Compound  Symmetry  Theory  B$_0$ [GPa]
FeCo2In4  I4/mmm  MACE-MPA-0 (machine-learned potential)  94
MnSTe  F-43m  HISS  79